Calculated properties

- monoclinic ordered Ge<sub>0.25</sub>Si<sub>0.75</sub>O<sub>2</sub> in C2, No. 5, +1.6% uniaxial strain along [010], other dimensions held: rigid-ion Morse (force field) energy difference ΔE with respect to the unstrained lattice 0.510 meV per atom, σ<sub>uniaxial</sub> (tensile > 0) 0.715 GPa
- monoclinic VNb<sub>2</sub>TaO<sub>8</sub> in Pm, No. 6, +6.75% shear strain between [010] and [100]: MACE-MPA-0 (machine-learned potential) energy difference ΔE with respect to the unstrained lattice 11.18 meV per atom, τ 4.469 GPa
- tetragonal trizinc diphosphide, +1.6% biaxial strain in the (001) plane, other dimensions held: PET-OMAD-S (machine-learned potential) energy difference ΔE with respect to the unstrained lattice 4.605 meV per atom, average in-plane normal stress (+ tensile, − compressive) 2.488 GPa
- rhombohedral ordered KCl<sub>0.5</sub>Br<sub>0.5</sub> in R-3m, No. 166, +0.75% biaxial strain in the (0001) plane: DFT (PBE) energy difference ΔE with respect to the unstrained lattice 0.285 meV per atom, average in-plane normal stress (+ tensile, − compressive) 0.173 GPa